Computed values

Within DFT-PBEsol, PtTe5 (Cmmm, No. 65) (remark: without LO-TO splitting) is found to have a maximum zone-center phonon frequency (no LO-TO splitting) of 166 cm-1.
Within MEAM (force field), Pt7Ni4 (P-1, No. 2) (remark: without LO-TO splitting) is found to have a maximum zone-center phonon frequency (no LO-TO splitting) of 205 cm-1.
Within PET-MAD-S 1.6 (machine-learned potential), Sr3Pd2As3 (Cmcm) (remark: without LO-TO splitting) is found to have a maximum zone-center phonon frequency (no LO-TO splitting) of 223 cm-1.
RbAuS2 (Cmcm) was studied in PET-OMAD-S (machine-learned potential) (remark: without LO-TO splitting), where its maximum zone-center phonon frequency (no LO-TO splitting) equals 343 cm-1.
Within MACE-MPA-0 (machine-learned potential), Mg8Au3Sn2 (Cmmm, No. 65) (remark: without LO-TO splitting) is found to have a maximum zone-center phonon frequency (no LO-TO splitting) of 241 cm-1.
Within rev-vdW-DF2, ordered In0.5Ga0.5S (Cm, No. 8) (remark: doubtful: it relaxed to a cell whose proportions differ from the given one's by over 8%; without LO-TO splitting) is found to have a maximum zone-center phonon frequency (no LO-TO splitting) of 315 cm-1.
Within DFT-PBEsol, MgYAu4Zn2 (R-3m, No. 166) (remark: without LO-TO splitting) is found to have a maximum zone-center phonon frequency (no LO-TO splitting) of 295 cm-1.
Within MACE-MPA-0 (machine-learned potential), Sc4Pd2AuIn (R-3m, No. 166) (remark: without LO-TO splitting) is found to have a maximum zone-center phonon frequency (no LO-TO splitting) of 186 cm-1.
Within DFT-PBEsol, Zn4Al (R-3m) (remark: without LO-TO splitting) is found to have a maximum zone-center phonon frequency (no LO-TO splitting) of 266 cm-1.
Within PET-OMat-S (machine-learned potential), HgZn2S3 (P21, No. 4) (remark: without LO-TO splitting) is found to have a maximum zone-center phonon frequency (no LO-TO splitting) of 311 cm-1.
Within DFT-PBEsol, Hf4Se (I-42d, No. 122) (remark: without LO-TO splitting) is found to have a maximum zone-center phonon frequency (no LO-TO splitting) of 226 cm-1.
Within PET-OMat-S (machine-learned potential), Mg5Hf3 (P4/mmm, No. 123) (remark: without LO-TO splitting) is found to have a maximum zone-center phonon frequency (no LO-TO splitting) of 236 cm-1.
Sc2GaTe (Cmcm, No. 63) was studied in PET-OMat-S (machine-learned potential) (remark: without LO-TO splitting), where its maximum zone-center phonon frequency (no LO-TO splitting) equals 219 cm-1.
Within PET-OMAD-S (machine-learned potential), ordered W0.25Mo0.75Ru (P-6m2, No. 187) (remark: without LO-TO splitting) is found to have a maximum zone-center phonon frequency (no LO-TO splitting) of 245 cm-1.
Na2TiTeO6 (R-3, No. 148) was studied in DFT-PBEsol (remark: without LO-TO splitting), where its maximum zone-center phonon frequency (no LO-TO splitting) equals 831 cm-1.
Co3Ni8 (C2/m, No. 12) was studied in DFT (r2SCAN) (remark: without LO-TO splitting), where its maximum zone-center phonon frequency (no LO-TO splitting) equals 286 cm-1.
Mn4Al3 (I4/mmm, No. 139) was studied in DFT-PBEsol (remark: without LO-TO splitting), where its maximum zone-center phonon frequency (no LO-TO splitting) equals 415 cm-1.
Within EAM (force field), TiNiCu2 (P4/nmm) (remark: doubtful: it relaxed to a cell whose proportions differ from the given one's by over 8%; without LO-TO splitting) is found to have a maximum zone-center phonon frequency (no LO-TO splitting) of 262 cm-1.
Within DFT (r2SCAN), RbCo3O6 (C2/m) (remark: without LO-TO splitting) is found to have a maximum zone-center phonon frequency (no LO-TO splitting) of 598 cm-1.
Pt5PdCu4 (P4/mmm, No. 123) was studied in MACE-MPA-0 (machine-learned potential) (remark: without LO-TO splitting), where its maximum zone-center phonon frequency (no LO-TO splitting) equals 199 cm-1.
Within PET-OMAD-S (machine-learned potential), BaSr4Zn (P4/mmm) (remark: without LO-TO splitting) is found to have a maximum zone-center phonon frequency (no LO-TO splitting) of 111 cm-1.
V4Rh (C2/m, No. 12) was studied in SevenNet-l3i5 (machine-learned potential) (remark: without LO-TO splitting), where its maximum zone-center phonon frequency (no LO-TO splitting) equals 261 cm-1.
Within MACE-MPA-0 (machine-learned potential), Sc2Pt5Zn (Pbam, No. 55) (remark: without LO-TO splitting) is found to have a maximum zone-center phonon frequency (no LO-TO splitting) of 245 cm-1.
SrTlO2Br (P21/m, No. 11) was studied in MACE-MPA-0 (machine-learned potential) (remark: without LO-TO splitting), where its maximum zone-center phonon frequency (no LO-TO splitting) equals 546 cm-1.